DFT results

Q: What does transition-state theory on HSE06-D3(BJ)//r2SCAN+rVV10 give for the reaction Ru(EtCp)2 → Ru(EtCp)* + EtCp* (Ru(EtCp)2 = bis(ethylcyclopentadienyl)ruthenium) at a full inhibitor layer of aniline (bound by aniline → aniline*; 3.3 per nm²) on F-terminated amorphous HfO2 (6.7 F nm⁻²) (1.19 nm² cell, gas at 10 Pa) (remark: not checked against measurements; from a constrained structure, not a true saddle; one patch of a glass that a learned potential made; the slab has a lower form; with estimated vibrations)?
A: The log10 of the forward rate constant from the adsorbed state (s⁻¹) at 250 °C is -34.1.